formula & symmetry & functional & remark & formation energy [eV per atom] \\
\hline
Pt₂SSe₂Te & P2₁, no. 4 & rVV10 & - & -0.25 \\
NbRuCu₄ & F4̄3m, no. 216 & PET-OMAD-S (machine-learned potential) & - & 0.02 \\
ScMoC₂ & P6₃/mmc, no. 194 & mBEEF & doubtful: it includes the strain energy of another functional's geometry & -0.40 \\
Al₄PAs₂Sb & I4̄2m, no. 121 & DFT (r2SCAN) & - & -0.55 \\
Fe₃RhPd₂ & Cmmm, no. 65 & MACE-MPA-0 (machine-learned potential) & - & -0.03 \\
Pd₅Te & Cmmm, no. 65 & DFT-PBEsol & - & -0.19 \\
HfTi₂Sb & Cmcm, no. 63 & MS1 & doubtful: it includes the strain energy of another functional's geometry & -0.44 \\
Pb₇GaSn & P312, no. 149 & optB86b-vdW & - & 0.00 \\
YPtAg & Cmcm, no. 63 & DFT (r2SCAN) & - & -0.89 \\
Ni₃Ag₆Sb₂ & C2/m, no. 12 & BEEF-vdW & doubtful: it includes the strain energy of another functional's geometry & 0.19 \\
AuSn₄Sb & C2/c, no. 15 & MS-PBEl & doubtful: it includes the strain energy of another functional's geometry & -0.04 \\
La2Pd2Sn & P4/mbm & r2SCAN+SOC & doubtful: it includes the strain energy of another functional's geometry & -0.96 \\
La2Fe2CoPtB4 & C222 & DFT-PBEsol & doubtful: it relaxed to a cell whose proportions differ from the given one's by over 8% & -0.50 \\
NbTi2Sn2S10 & C2/m & MACE-MPA-0 (machine-learned potential) & doubtful: it includes the strain energy of another functional's geometry & -0.81 \\
ScNiP & Pnma, no. 62 & WC & doubtful: it includes the strain energy of another functional's geometry & -1.31 \\
IrCo₅Ni & I4mm, no. 107 & BEEF-vdW & doubtful: it includes the strain energy of another functional's geometry & 0.08 \\
Pt₃Au₂Cu₄ & C2/m, no. 12 & hybrid DFT (HSE06) & doubtful: it includes the strain energy of another functional's geometry & -0.13 \\
CuSnSb & P3m1 & DFT (LDA) & doubtful: it includes the strain energy of another functional's geometry & 0.06 \\
SnGe4 & I41/a & DFT (r2SCAN) & - & 0.02 \\
In5GaAs2Sb4 & C2 & PET-MAD-S 1.6+D3(BJ) (machine-learned potential) & - & -0.24 \\
IrCo₅ & Cm, no. 8 & hybrid DFT (HSE06) & doubtful: it includes the strain energy of another functional's geometry & -0.01 \\
sodium tetrathiotantalate (Na₃TaS₄) & I4̄2m, no. 121 & DFT (r2SCAN) & - & -1.33 \\
Ba₂SrGa & P4/mmm, no. 123 & PET-OMAD-S (machine-learned potential) & - & -0.20 \\
ZrPdIn₅ & P4/mmm, no. 123 & DFT (r2SCAN) & - & -0.34 \\
HfNiSi & R3̄m, no. 166 & r2SCAN+rVV10 & - & -0.61 \\
Ta₄NbGe₃ & I4/mcm, no. 140 & DFT (r2SCAN) & - & -0.41 \\
V₂MoS₆ & C2/m, no. 12 & PET-OMat-S (machine-learned potential) & doubtful: it includes the strain energy of another functional's geometry & -0.79 \\
TiNi3Zn2 & P-3m1 & MACE-MPA-0 (machine-learned potential) & - & -0.34 \\
Sc2Zr2N3 & C2/m & DFT (r2SCAN) & - & -1.79 \\
Pt₂Ni₅Al₇ & P2/m, no. 10 & DFT (LDA) & doubtful: it includes the strain energy of another functional's geometry & -0.76 \\
Mg₄Zn₄TeSSe₆ & Cm, no. 8 & SevenNet-0 (machine-learned potential) & - & -0.95 \\
CdHgSeTe & Cm, no. 8 & DFT-PBEsol & - & -0.30 \\